Nd2Pd3Ge5 (Ibam): calculated and measured properties

Density. Calculations give 8.46 g/cm³ with r²SCAN. Measurements give 8.601 g/cm³ (U2Co3Si5 type, single crystal, X-ray density, single-crystal X-ray diffraction).